- W3C15As2O15 (#2): r2SCAN+rVV10 mass density 3.30 g/cm^3, formation energy ΔEcp relative to the most competing phases 515 meV per atom, cohesive energy 6.07 eV/atom